Calculated properties

## AgCu5 (space group P4/mmm), +1.5% uniaxial strain along [110]
HSE06 results
volume: 13.0 A^3/atom